scalar-relativistic ωB97M-V gives the O–Ti pair (neutral atoms, isolated) (lowest potential curve found, separated-atom asymptote set to zero) (remark: not checked against measurements) an interaction energy at a separation of 0.4 Å of 788.4 eV, an interaction energy at a separation of 0.45 Å of 583.2 eV, an interaction energy at a separation of 0.5 Å of 428.8 eV, an interaction energy at a separation of 0.6 Å of 228.4 eV, an interaction energy at a separation of 0.7 Å of 121.8 eV and an interaction energy at a separation of 0.8 Å of 65.42 eV.